Computed values

crystal  space group  functional  K_0 [GPa]
CuGaSSe  Cc  DFT-LDA  85
ordered Mg1.5Zn0.5Au  Cmmm  PET-OMat-S (machine-learned potential)  66
intermetallic Ti3MoRu2  P4/mmm  HSE06 hybrid DFT  223
RuAu3  Pm-3m  DFT-LDA  222